Crystal	Space group	Case	Method	Remark	Result
non-crystalline In-Zn oxide of metal composition In:Zn = 1:2	-	In atom (bonded to 5 O; to 6 O without the defect; 2.39 Å from the defect) at an O vacancy (charge +2; the missing O was bonded to 2 In and 2 Zn; nearest metals Zn at 2.1 Å, Zn at 2.3 Å, In at 2.4 Å, In at 2.4 Å and Zn at 2.8 Å)	LAK on r²SCAN geometries	such values missed their lab check, which had only other elements; a learned potential made the glass; includes a lasting rearrangement of the glass	¹¹⁵In quadrupole coupling C_Q (eQV_zz/h) 273 MHz
IGZO (InGaZnO4)	P2/m	In-site vacancy paired with Mg at the Zn position, with its cations ordered, on the In site with 6 O neighbours at a mean 2.19 Å, net spin 1 μB at charge 0 and 2 μB at charge -1, in a metastable form at charge 0	DD-r²SCAN	the same atoms are lower as another defect; may be a broken-symmetry spin state; the pair isn't bound at some charges	configuration-coordinate difference ΔQ between the q = 0 and q = -1 equilibrium geometries 3.27 amu^½ Å; largest atomic displacement between the 0 and -1 charge states 0.25 Å
OH-terminated amorphous HfO2 (6.7 OH nm⁻²)	-	reaction O-TiCl3* + H2O → O-TiCl2(OH)* + HCl (co-reactant's ligand exchange; following O-H* + TiCl4 → O-TiCl3* + HCl; the grafted Ti is bonded to one O and one OH of the surface), 1.19 nm² cell	rev-vdW-DF2//r²SCAN+rVV10	r2SCAN+rVV10 missed its lab check on barriers; one patch of a glass that a learned potential made	E_act (adsorbed reactants → TS) 0.43 eV; saddle-point energy relative to the reactant asymptote -0.15 eV; reverse energy barrier from the product state before desorption 0.36 eV; effective barrier with desorption included (largest climb from any state to a later one along the reaction path) 0.55 eV
bare (10-10) face of GaN	-	N atom (in H3N2; bonded to H and N, and to Ga of the surface) of the adsorbed product of the step N2H4 → NHNH2* + H* (N2H4 dissociates at a bond to H), coverage 1.01 per nm²	HSE06 ΔSCF on r²SCAN+rVV10 geometries	not checked against measurements; the product may have lower forms	chemical shift ΔEb of the nitrogen 1s binding energy relative to nitrogen bonded to 2 hydrogen atoms and to nitrogen in N2H4 vapour -2.26 eV
RuSi	Pm-3m	He trapped at a vacancy of Ru	RPBE on rescaled r²SCAN geometries	not checked against measurements	log10 of the vacancy-to-host-atom ratio at which half of the helium is trapped at 100 °C -56.8; log10 of the vacancy-to-host-atom ratio at which half of the helium is trapped at 400 °C -31.2; log10 of the vacancy-to-host-atom ratio at which half of the helium is trapped at 800 °C -19.4
HfCpCl adsorbed on Hf/N-terminated HfN(100)	-	-	rev-vdW-DF2	this method missed its lab check	formation energy relative to Hf(s), CH4(g), HCl(g) and H2(g) 1.95 eV
rutile SnO2	P42/mnm	Sb on Sn's site next to Zn on Sn's site, in its lowest form at each charge	HSE06	not checked against measurements	charge-state transition level (0/-1) referenced to the VBM 0.94 eV; pressure coefficient of the energy separation from the VBM up to the (0/-1) level -3 meV/GPa; linear pressure coefficient of E_CBM − ε(0/-1) 58 meV/GPa
bare GaP(110)	-	recoil ejection of Ga from the surface, kick along the outward normal to the Ga atom, which has 3 Ga-P bonds to the surface and lies 0.60 Å below the highest atom, 1.25 nm² cell at 0 K	HSE06 on r²SCAN geometries	not checked against measurements	E_removal (neutral Ga to infinite separation, unrelaxed) 6.38 eV
clean (110) surface of tungsten	-	Si atom (bonded to H, and to 3 W of the surface) of intact adsorbed Si2H6, coverage 0.88 per nm²	r²SCAN ΔSCF on r²SCAN+rVV10 geometries	not checked against measurements; partly dissociated, with a bond stretched by over 18%; at best metastable, as a reacted form is lower	vacuum-referenced Si 2p3/2 binding-energy shift (work function of the adsorbate-free surface added) vs. gas-phase Si2H6 (Si bonded to 3 H and Si) -1.70 eV; initial-state term of ΔEB(Si 2p3/2) relative to Si bonded to 3 H and Si in gaseous Si2H6 (adsorbate-free work function φ added to the surface EB) 1.47 eV; final-state contribution ΔE_final to the Si 2p3/2 BE shift from Si bonded to 3 H and Si in gaseous Si2H6 (vacuum-referenced by adding the adsorbate-free surface's work function) -3.17 eV
fluorinated hexagonal La2O3(0001), with 15.0 F per nm²	-	band of the antisymmetric La-F stretch of F bonded to three La (mixed with the antisymmetric La-F stretch of F bonded to four La; La-F stretch of F bonded to three La; 4 modes per cell), 1.2 nm² cell	r²SCAN+rVV10	not checked against measurements; one of several forms of this termination; less sure, as it couples to atoms that were held	IIR per cell (E ⊥ surface) 5.5 km/mol
Pt diffusion along the coincidence interface of Cu(111) with N-terminated WC-type TaN(0001)	-	matched at 4:3 surface cells, rotated by 30°, TaN strained by -0.6% and -0.6%	RPBE	the same calculation in r2SCAN missed its lab check; an idealized interface	energy difference between substitutional Pt and the most stable state of Pt there 0.00 eV; excess energy of the Pt_Cu–V_Cu defect complex over the most favorable Pt state there 0.22 eV
aqueous conversion of [Sr(C6H5O2)(H2O)7]⁺ (square antiprismatic, singlet, ligand bound by 1 phenolic O, protonated at phenolic O) to [Sr(C6H5O2)(H2O)5]⁺ (pentagonal bipyramidal, singlet, ligand bound by 1 phenolic O and 1 phenolic OH, protonated at coordinated phenolic O)	-	balanced by liquid water; ligand, in any protonation state: catecholate	r²SCAN-D4/SMD//B3LYP-D4 with no outer waters	not checked against measurements	standard Gibbs energy change (ΔG°, 25 °C) 2.6 kJ mol⁻¹
product complex of the gas-phase ligand exchange Ru(acac)2(CO)2 + SiH2I2 → Ru(acac)I(CO)2 + SiH2IOC(CH3)(CHC(CH3)(O))	-	singlet; acac: acetylacetonate	r²SCAN-D4//ωB97X-D3(BJ)	not checked against measurements	H − H(separated reactants) at 298 K -72.9 kJ mol⁻¹
layered hexagonal (held flat) AlN with Be on 25% of the cation sites and Ge on 25% of the cation sites	-	stress-free, one quasi-random Al24Be12Ge12N48 cell	HSE06 on r²SCAN+rVV10 geometries	not checked against measurements	ΔE_VBM with respect to the wurtzite phase (aligned at anion sites) 1.39 eV; ΔCBM vs. wurtzite, anion alignment -0.39 eV
amorphous form of Ga2O3	-	O atom (bonded to 3 Ga; 2.74 Å from the defect) at an O vacancy (charge 0; the missing O was bonded to 3 Ga; nearest metals Ga at 1.4 Å, Ga at 1.5 Å, Ga at 2.8 Å, Ga at 3.2 Å and Ga at 3.3 Å)	LAK on r²SCAN geometries	such values missed their lab check; a learned potential made the glass	¹⁷O C_Q 5.69 MHz
initially bare GaAs(110), after adsorbing 3.0 Cl per nm²	-	reaction 1/2 Cl2(g) → Cl(surface), 1.35 nm² cell	rev-vdW-DF2//r²SCAN+rVV10	r2SCAN+rVV10 missed its lab check on metals; a rebuilt layer, which a real surface needn't reach	mean reaction energy between zero coverage and this coverage -1.86 eV; mean differential reaction energy over the coverage step from 1.5 per nm² to this coverage -2.16 eV
gaseous ScCl2(OMe2)	-	name: dichloro(dimethyl ether)scandium	ωB97M-V//ωB97X-D3(BJ)	not checked against measurements	adiabatic electron affinity (anion is a weakly bound complex of fragments) 0.31 eV
an N vacancy with added Cl near the interface of Si3N4 on the polar faces of Al0.25Ga0.75N	-	1.4 Å into the Al0.25Ga0.75N from interface 1, the metal face, (0001), of Al0.25Ga0.75N against Si3N4	HISS	one site in one model; not checked against measurements	Eb(Cl) at constant q = +2 (vs. free Cl atom, Eb > 0 means bound) 3.79 eV; Cl binding energy Eb (free-atom reference, EF at the Al0.25Ga0.75N VBM, positive = bound) 2.61 eV; Eb vs. free Cl atom (EF = Ev + Eg/2 in Al0.25Ga0.75N, > 0 if bound) 2.48 eV; chlorine binding energy referenced to the isolated atom in the n-type limit (Fermi energy at the CBM of Al0.25Ga0.75N, positive if favorable) -1.20 eV
the reaction cyclo[C(CH3)CH2CH2CH2CH2]* → cyclo[C(CH3)CH2CH2CH2CH]* + H* on Sc/Si-terminated ScSi(010) (axes c < a < b)	-	-	optB88-vdW//rev-vdW-DF2	the same calculation in rev-vdW-DF2 missed its lab check	activation energy from the adsorbed reactant 0.74 eV
N on O's site with added H near the interface of amorphous Al2O3 on β-Ga2O3(-201)	-	1.1 Å into the β-Ga2O3 from interface 1	TASK	one site in one model; the passivant doesn't stay bonded at the defect; includes a wider rearrangement of the stack; the same calculation in HSE06 missed its lab check	ε(+2/0) − E_VBM(β-Ga2O3) 0.57 eV
amorphous HfO2 on an amorphous InGaZnO4 substrate	-	O atom (bonded to 1 H at 0.99 Å and 3 Hf at 2.13 to 2.67 Å; bonded to the added H; 2.6 Å into the amorphous HfO2 from the interface) at interstitial H (charge +1; 1.7 Å into the amorphous HfO2 from the interface) in a stack	PBEsol ΔSCF on HSE06 geometries	atoms' shifts narrowly missed their lab check; one small model of the interface	ΔBE(O 1s) vs. the interior mean of defect-free amorphous HfO2 1.51 eV; oxygen 1s chemical shift excluding final-state screening, referred to the average photoemission line inside the amorphous HfO2 film without the defect 0.94 eV; ΔBE(O 1s), final-state component, w.r.t. avg. BE inside defect-free a-HfO2 0.57 eV
Si(100)-(2×1):Cl with one Cl on each dimer atom	-	etch step (*Si)2(*SiCl)SiCl + Cl(g) → (*Si)2SiCl2 + *SiCl• (Cl• breaking the Si-Si dimer bond; biaxially strained by +2%), 1.23 nm² cell	HSE06-D3(BJ)//r²SCAN+rVV10	not checked against measurements; without the halogen atom's spin-orbit coupling	adsorption energy of the unreacted molecule (negative = exothermic) -0.23 eV; reaction energy from the separated reactants to the product -1.79 eV
C	Fd-3m	In migration by the vacancy mechanism, path: the lowest for long-range travel, on C's site, paired with a vacancy of C, charge -2	PBEsol	depends on the cell's size; the same calculation in r2SCAN missed its lab check	lowest principal value of the elastic dipole difference, saddle point minus orientation-averaged ground state (positive = expansive) -22.1 eV; middle principal value of the elastic dipole difference between the transition state and the orientational average of the ground state, positive for expansion 23.7 eV; largest principal value of the saddle-point elastic dipole tensor relative to the orientationally averaged ground-state dipole tensor (positive for lattice expansion) 49.2 eV
transition state of the gas-phase silylation Sc(acac)3 + SiH4 → Sc(SiH3)(acac)2 + Hacac	-	singlet path; Hacac: acetylacetone (enol), acac: acetylacetonate	ωB97X-D3(BJ)	-	bond-forming H···O distance 1.01 Å; H–O Mayer bond order (forming bond) 0.77
amorphous Al2O3 on an amorphous SiO2 substrate	-	O atom (bonded to 1 H at 1.05 Å and 2 Al at 1.77 to 1.81 Å; bonded to the added H; 0.6 Å into the amorphous Al2O3 from the interface) at an O vacancy with added H (charge +3; 0.6 Å into the amorphous Al2O3 from the interface) in a stack	PBEsol ΔSCF on HSE06 geometries	atoms' shifts narrowly missed their lab check; one small model of the interface; includes a wider rearrangement of the stack; atoms move off their sites; the passivant doesn't stay bonded at the defect	change in the same atom's O 1s binding energy on introducing the defect 4.05 eV; O 1s chemical shift due to initial-state effects, relative to the same atom in the defect-free system 3.92 eV; final-state component of the O 1s CLS vs. the same atom in the defect-free cell 0.13 eV
Al0.25Ga0.75N(0001)–Al2O3 interface structure	-	N atom (bonded to 2 Al at 1.87 to 1.89 Å and 2 Ga at 1.95 to 1.99 Å; 3.3 Å from the defect's centre; 4.1 Å into the Al0.25Ga0.75N from the interface at the Ga face (0001) of Al0.25Ga0.75N) at an N vacancy (charge -1; 4.0 Å into the Al0.25Ga0.75N from the interface at the Ga face (0001) of Al0.25Ga0.75N) in a stack	r²SCAN ΔSCF on HSE06 geometries	atoms' shifts narrowly missed their lab check; one small model of the interface; the glass has partly ordered	shift in the nitrogen 1s core-electron binding energy from its mean inside the pristine Al0.25Ga0.75N -0.85 eV
non-crystalline In–Ga–Zn oxide with [In]:[Ga]:[Zn] = 2:1:3	-	O atom (bonded to 1 In, 1 Ga and 1 Zn; 3.04 Å from the defect) at an O vacancy holding two H (charge +2; as one H on metal and a hydroxyl; the missing O was bonded to 1 Ga and 3 Zn; nearest metals Zn at 1.9 Å, Zn at 2.0 Å, Zn at 2.3 Å, Ga at 3.1 Å and Zn at 3.4 Å)	r2SCAN	not checked against measurements; a learned potential made the glass; without the cell's charged background, about 0.2 eV higher per unit of positive charge; with the core hole its sign may differ	O 1s binding energy shift without final-state effects, relative to the O average in the defect-free film 0.07 eV; defect-induced initial-state shift in the O 1s binding energy of the same atom -0.02 eV
a single Ni adatom on Mo(110) under 3% of biaxial tension	-	-	r²SCAN+rVV10	this method missed its lab check on metal adatoms	adsorption energy referenced to the isolated gas-phase atom (negative if bound) -4.497 eV
(0001) face of bare cobalt	-	ordered monolayer of the thiol C12H26S (R-SH → RS* + ½ H2, R = dodecyl), 5.44 molecules per nm², 2 per cell	r²SCAN+rVV10 on rev-vdW-DF2 geometries	not checked against measurements; uncertain by about 0.2 μB	adsorption-induced change in the spin magnetic moment of the ferromagnetic slab 0.1 μB per molecule
3C-SiC(001)-2×1, otherwise H-covered	-	band of the bend of SiH bonded to two C and Si (the higher in wavenumber of 2 such; one mode per cell) beside the reacting site before the step C2H2(g) → C2H2* (at the two atoms of one dimer (bare Si and bare Si)), 1.5 nm² cell	r²SCAN+rVV10	not checked against measurements; less sure, as it couples to atoms that were held	IIR per cell (E ⊥ surface) 0.0 km/mol
β-silicon nitride	-	vanadium at the Si position, charge -1, spin 1, about Cs symmetry, nucleus: Si with 4 N at 1.67 to 1.75 Å, 3.07 Å from the atom with the most spin, mean of 2 alike	r²SCAN on HSE06 geometries	-	∫(ρ↑ − ρ↓) dV over the atom's Voronoi cell 0.010 electrons
aqueous conversion of [WO2(C7H4O3)(OH)2]²⁻ (distorted octahedral, singlet, ligand bound by 1 carboxyl O and 1 phenolic O) to [WO2(C7H5O3)(OH)3]²⁻ (octahedral, singlet, ligand bound by 1 carboxyl O, protonated at phenolic O)	-	balanced by liquid water; ligand, in any protonation state: salicylate	LC-ωPBE-D3(BJ)/SMD//B3LYP-D4 with no outer waters	not checked against measurements	standard Gibbs energy change (ΔG°, 25 °C) 30.1 kJ mol⁻¹